Computed values

Within r2SCAN+rVV10, a surface O atom (bonded to 2 Zr, and to Si of the adsorbate; 0.1 Å above the adsorbate-free surface's top heavy atom) beside reacted SiHMe3 (split into C3H9Si (on O) and H (on Zr)) on clean monoclinic ZrO2(-111) surface (surface coverage 0.75 nm⁻²) (remark: other products may be lower) is found to have a shortest O–Zr bond of 2.16 Å, a longest O–Zr bond length of 2.20 Å and a bond length between surface O and adsorbate Si of 1.66 Å.